We ran r2SCAN on RbKCuAuCl2Br4 in I-4m2 and found that its ΔH_mix relative to Rb2CuAuCl2Br4 (I4/mmm) and K2CuAuCl2Br4 (I4/mmm) is 0.274 meV per atom.
We ran HSE06 on ordered K0.5Rb1.5CuAuCl2Br4 in P-4m2, no. 115 (remark: doubtful: the cell and its end members may not have kept one structure) and found that its ΔH_mix relative to Rb2CuAuCl2Br4 (I4/mmm) and K2CuAuCl2Br4 (I4/mmm) is 0.039 meV per atom.
We ran PBEsol on ordered K1.5Rb0.5CuAuCl2Br4 in P-4m2, no. 115 (remark: doubtful: the cell and its end members may not have kept one structure) and found that its ΔH_mix relative to Rb2CuAuCl2Br4 (I4/mmm) and K2CuAuCl2Br4 (I4/mmm) is 0.001 meV per atom.